DFT results

compound, space group, theory, remark, E_form [eV atom⁻¹]
6H-BaFeO3, P6_3/mmc, r2SCAN+rVV10, doubtful: it includes the strain energy of another functional's geometry, -2.32
triclinic Co2Cu6Ni3Pt5, P1, LDA, doubtful: it includes the strain energy of another functional's geometry, 0.05
orthorhombic antimony oxysulfide (Sb2OS2), Cmc2_1, AM05, doubtful: it includes the strain energy of another functional's geometry, -0.49
monoclinic Al2AsIn4Sb5, C2, PBEsol, -, -0.11
HfCu2Al, P63/mmc, HSE06, doubtful: it includes the strain energy of another functional's geometry, -0.32
TiCo5, Cmmm, MACE-MPA-0 (machine-learned potential), -, -0.14
monoclinic ReS2Te2W, Cm, vdW-DF-cx, doubtful: it includes the strain energy of another functional's geometry, -0.42
orthorhombic PbRh6Sn, Cmmm, HSE06, -, -0.26
monoclinic AgLa8Sn2, C2/m, TM, doubtful: it includes the strain energy of another functional's geometry, -0.39
orthorhombic PtTi2Zr3, Cmmm, r2SCAN, -, -0.35
CaSn2Bi2, R-3m, PET-OMat-S (machine-learned potential), -, -0.26
Ga2Al6N7P, P3m1, LAK, doubtful: it includes the strain energy of another functional's geometry, -1.17
tetragonal AgCa5, P4/mmm, LDA, doubtful: it includes the strain energy of another functional's geometry, -0.07
BeZnTe2, I-42d, r2SCAN+SOC, -, -0.50
orthorhombic IrPdTe3, Cmc2_1, PBEsol, doubtful: two programs disagree under PBEsol, -0.31
Zr4GaC, P4/mcc, OFR2, doubtful: it includes the strain energy of another functional's geometry, -0.40